We ran PET-OMAD-S (machine-learned potential) on Au3Ag2In [P-6m2, hexagonal] (under +0.75% shear between [11-20] and [0001]) and found that its lowest optical phonon at the zone centre (negative if imaginary) is 29.37 cm⁻¹.